- chd adsorbed on Ru(0001) precovered with 1.3 PhEt per nm², 1.59 nm² cell, PhEt: ethylbenzene, chd: 1,3-cyclohexadiene: RPBE//rev-vdW-DF2 (remark: the same calculation in rev-vdW-DF2 missed its lab check on clean surfaces) adsorption energy E_ads (negative = bound) 0.10 eV
- H2O adsorbed on Rh(111) precovered with 1.9 (MeCp) per nm², 1.57 nm² cell: rev-vdW-DF2 (remark: this method missed its lab check on clean surfaces) adsorption energy E_ads (negative = bound) -0.42 eV
- (CH₃)₃CNH₂ on (111)-oriented iridium with a preadsorbed MeCp density of 1.9 × 10¹⁴ cm⁻², slab area 1.61 × 10⁻¹⁴ cm² per cell: optB88-vdW//rev-vdW-DF2 (remark: the same calculation in rev-vdW-DF2 missed its lab check on clean surfaces) adsorption energy E_ads (negative = bound) -1.42 eV
- Mo(PF3)6 adsorbed on Mo(110) precovered with 8.0 CO per nm², 1.75 nm² cell: rev-vdW-DF2 (remark: this method missed its lab check on clean surfaces) adsorption energy E_ads (negative = bound) -0.55 eV, ΔE_ads relative to the clean surface (positive = weaker adsorption) -0.11 eV